compound & symmetry & system & method & result \\
\hline
TiPtNiZn & I-4m2 & (100) surface, 7.6 Å film & DFT (PBEsol) & specific surface energy 2.2 J/m2 \\
tetragonal barium iridium tin silicide (Ba2Ir2SnSi) & P4mm & antimony atom occupying a tin lattice site, 1-in-4 replacement & DFT (r2SCAN) & DOS near EF (about ±0.4 eV) 0.559 states/eV per atom \\
Ta2Pt2Se5Te3 & P3m1 & Br substituting for Se (site 5 of 5), 1 in 20 & DFT-LDA & DOS near EF (about ±0.4 eV) 0.442 states/eV per atom \\
AcTlSe2 & R-3m & (11-20) surface, 9.0 Å film & DFT (PBEsol) & EA 2.5 eV \\